Computed values

When Fe6Co3Ni3Pt2 (space group Amm2) is calculated with PBEsol, the mean nearest-neighbour (NN) distance of nickel for a coordination number of 8 is 2.458 Å.
We ran PBEsol on a neutral nickel vacancy defect (next to 4 Co, 4 Fe and 4 Ni) in FeCo₂PtNi₄ (space group Pmmm) (32-atom host supercell, chemical potentials taken from the elemental phases) and found that its ΔEf is 2.19 eV.
We ran vdW-DF-cx on Ag substituting for In (8-fold site) in Sr3Mg2In9 (space group C2/m) (1 in 18) and found that its N(E) within ~0.4 eV of EF is 0.372 states/eV per atom.
We ran PET-MAD-S 1.6 (machine-learned potential) on Cd₅SSe₄ (space group C2/m) and found that its isotropic shear modulus μ (Hill approximation) is 31.55 GPa, its E_Hill is 81.67 GPa, its max. Γ phonon freq. (computed cell) is 207.2 1/cm, its Poisson's ratio (Hill) is 0.294, its vL (polycrystal) is 4.004 km/s and its polycrystalline shear wave velocity is 2.162 km/s.
We ran N12 on Pd2Cd5In (space group P3m1) and found that its ΔHf is -0.24 eV/atom.
When InGaO₂ (space group R3̄m) is calculated with r2SCAN+D4, the ΔHf is -1.69 eV/atom.
When VRh₃Ga₂ (space group P4/mmm) is calculated with HSE06, the N(E) within ~0.2 eV of EF is 0.326 states/eV per atom.
We ran r2SCAN on the (101) face of Rh₂PdZn₃ (space group P4/mmm) (slab thickness = 11.3 Å) and found that its surface energy σ is 2.00 J m⁻².
We ran vdW-DF-cx on Cu₂MnSiSe₄ (space group I4̄2m) and found that its largest on-site spin moment is 4.521 μB.
We ran PET-OMat-S+D3(BJ) (machine-learned potential) on neutral phosphorus on the indium site (site 2 of 3) in In₄GaAl₃P₈ (space group Cm) (32-atom host supercell, chemical potentials taken from the elemental phases) and found that its ΔEf is 1.84 eV.
We ran HSE06 on a (100) slab of La₂AgSn₂ (~8 Å thick, indexed on the ordered crystal's axes) and found that its N(E) within ~0.2 eV of EF is 0.594 states/eV per atom.
We ran MACE-MPA-0 (machine-learned potential) on Sc₈Te₃S₅Se₂ (space group P1) and found that its ΔHf is -1.64 eV/atom.